| formula | symmetry | method | bulk modulus [GPa] |
|---|---|---|---|
| La4NiBi3S | R3m, rhombohedral | r²SCAN+rVV10 | 64 |
| Heusler Co2MnGe | - | r2SCAN | 212 |
| LiSrAs | Pnma, orthorhombic | r2SCAN | 42 |
| LaTiN2 | Pmmn, orthorhombic | r2SCAN | 170 |
| AgHIF | Cmc2_1, orthorhombic | r²SCAN+rVV10 | 14 |
| K2Mg2(SO4)3 | P2_13, cubic | r2SCAN | 59 |
| Zn32SiTe31 | P-4m2, tetragonal | r2SCAN | 49 |
| NaMg6AlGe3O13(OH)F | P-1 | r2SCAN | 51 |
| KNa10Al11O22 | Cm, monoclinic | r2SCAN | 89 |
| Ca3MgSi4O12 | Ia-3, cubic | r2SCAN | 169 |
| Cs2Li2CoO4 | P-1, triclinic | r²SCAN+U | 41 |
| Zn5Ga16Sn3Sb24 | P2 | r2SCAN | 51 |
| pyrochlore Tb2Ge2O7 | - | r²SCAN+rVV10 | 223 |
| Sc3Hf2TiC4 | C2/m | r2SCAN | 124 |
| LaDyAl2O6 | Pmn2_1, orthorhombic | r2SCAN | 202 |
| WNiPt | C2/c | r2SCAN | 293 |
| CsRbBeSiTe4 | C2, monoclinic | r²SCAN+rVV10 | 15 |
| Ba2Ge5N8 | Pmn2_1, orthorhombic | r²SCAN+rVV10 | 136 |
| GdBiO3 | Ama2, orthorhombic | r2SCAN | 57 |
| LuAl3Te6 | P-31c, trigonal | r²SCAN+rVV10 | 13 |
| LaPd4AuSi | P4/mmm, tetragonal | r2SCAN | 131 |
| Pd5B2 | C2/c, monoclinic | PBEsol | 221 |
| Ta3TcS6 | P6322 | r2SCAN | 125 |
| Ag16Cu8SbO4(PO4)7 | P1, triclinic | r2SCAN | 76 |